Calculated properties

We ran r2SCAN on La<sub>4</sub>Pt<sub>2</sub>CuAg<sub>5</sub> (space group No. 42) (remark: doubtful: the cell and its end members may not have kept one structure) and found that its energy of mixing from La2PtCu3 and La2PtAg3 in the Pmm2 structure is 18.26 meV/atom. When La<sub>4</sub>Pt<sub>2</sub>Cu<sub>5</sub>Ag (space group No. 42) is calculated with PBEsol (remark: doubtful: the cell and its end members may not have kept one structure), the energy of mixing from La2PtCu3 and La2PtAg3 in the Pmm2 structure is 2.742 meV/atom.